Task: estimate the r²SCAN on r²SCAN+rVV10 geometries result for a surface Cu atom (bonded to 8 Cu, and to 2 C of the adsorbate; 0.2 Å above the adsorbate-free surface's top heavy atom) beside intact adsorbed hexafluoroacetylacetone (enol) on bare Cu(100) (coverage 0.99 per nm²).
Answer: Bader charge of Cu (ground state) 0.14 e and Bader charge of Cu (with the core hole, counting its charge) 0.62 e